With r2SCAN, we obtain for InGa₅Sb₆ in Pmm2, #25 an enthalpy of formation of -0.2 eV per atom.

Calculations on beta-cristobalite silicon dioxide in I-42d, #122 with PBEsol yield an enthalpy of formation of -2.9 eV per atom. In the lab, SiO2 (alpha quartz, P3121) shows a formation enthalpy of -910.7 kJ/mol (single crystal, 298.15 K).

With PBEsol, we obtain for Zr₄N in Cmmm, #65 an enthalpy of formation of -0.8 eV per atom.

With PBEsol, we obtain for Sr₃CaO₈ in P2, #3 an enthalpy of formation of -2.0 eV per atom.

Calculations on Ba₂CaS₃ in P-3m1, #164 with PET-OMat-S (machine-learned potential) yield an enthalpy of formation of -2.1 eV per atom.

Calculations on Li₂MgBr₃Cl in Amm2, #38 with BLYP (remark: doubtful: it includes the strain energy of another functional's geometry) yield an enthalpy of formation of -1.7 eV per atom.

With LDA, we obtain for InGeO₃ in P-31m, #162 an enthalpy of formation of -1.8 eV per atom.

Calculations on IrSn₂ in P4₂/mnm, #136 with rSCAN (remark: doubtful: it includes the strain energy of another functional's geometry) yield an enthalpy of formation of -0.2 eV per atom.

Calculations on Ni₂GaSi in P6₃/mmc, #194 with PBEsol yield an enthalpy of formation of -0.4 eV per atom.

Calculations on Zr₂CN in Pmmn, #59 with PET-MAD-S 1.6 (machine-learned potential) yield an enthalpy of formation of -1.6 eV per atom.

With optPBE-vdW, we obtain for K2Li4BiAs in Pmm2 an enthalpy of formation of -0.6 eV per atom.

With WC, we obtain for Pb₂CdSnTe₄ in P2/m, #10 (remark: doubtful: it includes the strain energy of another functional's geometry) an enthalpy of formation of -0.3 eV per atom.

With HSE06, we obtain for HfSn3Zr4N2 in Fmmm an enthalpy of formation of -0.4 eV per atom.

With RPA@r²SCAN, we obtain for Na2SbO3F in I4mm an enthalpy of formation of -2.0 eV per atom.

With HSE06, we obtain for Ag₂CdSiSe₂S₂ in Pc, #7 an enthalpy of formation of -0.5 eV per atom.

With r²SCAN+D3(BJ)-ATM, we obtain for La₂GaSbTe₆ in Cm, #8 an enthalpy of formation of -0.9 eV per atom.